We ran r2SCAN+rVV10 on gallium-doped Hf0.5Zr0.5O2 in the polar Pca2_1 phase, Ga on 6.25% of cation sites with compensating V_O on 1.56% of O sites ((001) film at -1% biaxial strain, one quasi-random Hf15Zr15Ga2O63 cell, uniform polarization reversal through the tetragonal structure) (remark: this method missed its lab check; real films switch at far lower fields) and found that its intrinsic coercive field for forward switching, from the steepest slope of the energy path is 7.7 MV/cm and its homogeneous-switching coercive field from the path's steepest slope, backward is 5.2 MV/cm.
We ran r2SCAN on an H atom (neighbours Ga at 1.59 Å (which has 3 O), In at 2.16 Å (5 O); nearest O at 2.45 and 2.60 Å) at interstitial H (charge -1; as H on metal; nearest metals Ga at 1.6 Å, In at 2.2 Å, Ga at 3.0 Å, Zn at 3.0 Å and Ga at 3.3 Å) in amorphous phase of In-Ga-Zn-O with 2:3:1 cation stoichiometry (remark: such values missed their lab check, which had only other elements; a learned potential made the glass; usually not the lowest form at this charge; includes a lasting rearrangement of the glass) and found that its NQCC C_Q for ²H is 0.081 MHz and its asymmetry η_Q of the quadrupole coupling tensor is 0.08.
We ran rev-vdW-DF2 on the cleavage of adsorbed Ti(CH3)Cl3 into adsorbed Ti(CH3)Cl2 and one Cl adatom on the Si-terminated (021) face of TiSi2 in the C49 structure (lattice constants ordered a < c < b) (remark: this method missed its lab check; DFT didn't follow the whole path) and found that its E_a from the adsorbed reactant is 0.13 eV and its apparent activation energy relative to the gas-phase reactant is -0.32 eV.
We ran ωB97X-D3(BJ) on the protonolysis reaction Ga(CH3)3(g) + HI(g) → Ga(CH3)2I(g) + CH4(g) and found that its length of the newly formed Ga–I bond in the first product is 2.49 Å, its Mayer's bond order for the new gallium-iodine bond in the first-listed product is 1.03, its charge on Ga in the first product from Hirshfeld population analysis is 0.47 e, its distance between the newly bonded H and C atoms in the second product is 1.10 Å and its Mayer bond index for the H-C bond formed in the second product is 1.00.
When an S atom (bonded to H and C, and to 2 W of the surface) of intact adsorbed EtSH on bare W(110) (coverage 0.88 per nm²) is calculated with PBEsol ΔSCF on r2SCAN+rVV10 geometries (remark: not checked against measurements; at best metastable, as a reacted form is lower), the core-level S 2p3/2 binding-energy shift (relative to S bonded to H and C in gaseous EtSH, after adding the adsorbate-free surface's work function) is -0.21 eV.
We ran LC-ωPBE-D3(BJ)/SMD//B3LYP-D4 on the aqueous cleavage of the Si-C bond of SiF-CH2 at a corner of the cage Si4(CH2)6, whose other corners bear H (a cluster model of SiC) by F⁻ (3 further explicit waters, etchant at 1 mol/L, associative path) (remark: this method missed its lab check) and found that its maximum Gibbs energy rise from the reactants or any minimum to a later transition state at 25 °C is 187.0 kJ/mol and its log10 of the per-bond transition state theory rate in s⁻¹ at 25 °C in 1 M etchant is -20.0.
When the C_O–Ga_Si complex in quartz (SiO2) [P3221] (charge -1, C1 symmetry, local vibrational mode: the only one, mainly a stretch of Si-C, in a phonon gap) is calculated with HSE06 at r2SCAN's lattice (remark: its lab check passed, but had no case like this), the harmonic frequency is 1046 cm-1.
When a two-atom system of uncharged Ti and Au in free space (lowest electronic state found, spin-unrestricted) is calculated with scalar-relativistic r2SCAN, the mean-square total spin ⟨S²⟩ at a distance of 0.7 Å is 3.77, the mean-square total spin ⟨S²⟩ at a distance of 0.8 Å is 3.77, the mean-square total spin ⟨S²⟩ at a distance of 0.9 Å is 3.77, the mean-square total spin ⟨S²⟩ at a distance of 1 Å is 3.77, the mean-square total spin ⟨S²⟩ at a distance of 1.1 Å is 3.77 and the mean-square total spin ⟨S²⟩ at a distance of 1.2 Å is 3.77.
When one Al atom on free-standing monolayer 1H-WS2 with a vacancy of one W and all its six S neighbours (where it lands, in a periodic sheet of 74 atoms) is calculated with HSE06+rVV10 on r2SCAN+rVV10 geometries, the HOMO energy relative to the vacuum level on the atom's side is -6.05 eV and the LUMO energy relative to the vacuum level on the atom's side is -5.30 eV.
We ran rev-vdW-DF2//r2SCAN+rVV10 on the reaction Si-H* + MoO2Cl2 → Si-Cl* + MoHO2Cl at a full inhibitor layer of butylphosphonic acid (bound by BuPO3H2 + H* → PC4H10O3* + H2; 5.1 per nm²) on Si(100) (2×1) reconstructed surface with every dimer atom capped by one H (1.18 nm² cell) (remark: not checked against measurements) and found that its ΔE, separated reactants → separated products is 1.27 eV.
When an N atom (bonded to 1 Al at 1.76 Å and 4 Ta at 2.13 to 2.33 Å; 0.7 Å outside the electrode's outer plane) in a stack of amorphous Al2O3 sandwiched between TaN(001) electrodes is calculated with r2SCAN ΔSCF (remark: atoms' shifts narrowly missed their lab check; one small model of the interface; the stack has a lower, rebuilt form), the N 1s core-electron binding energy (CEBE) from the Fermi level, with one-line calibration to experiment is 397.65 eV and the ΔE_B(N 1s) relative to the mean line inside the electrode is -0.34 eV.
We ran transition-state theory on HSE06-D3(BJ)//r2SCAN+rVV10 on the reaction [C5H7O2]* + HfI4 → I* + [C5H7O2]HfI3* at a full inhibitor layer of acetylacetone (enol) (bound by Hacac + OH* → C5H7O2* + H2O; 3.3 per nm²), less one molecule per cell, on amorphous HfO2 with 6.7 OH/nm² (1.19 nm² cell, gas at 10 Pa) (remark: not checked against measurements; from a constrained structure, not a true saddle; one patch of a glass that a learned potential made; the constraint may raise the top; the product can fall back, so it assumes a further step that takes 1 s; with estimated vibrations) and found that its log10 of the net turnover frequency in s⁻¹ at 150 °C, neglecting competing reactions is -21.1, its log10 of the net turnover frequency in s⁻¹ at 250 °C, neglecting competing reactions is -17.1 and its log10 of the net turnover frequency in s⁻¹ at 350 °C, neglecting competing reactions is -14.3.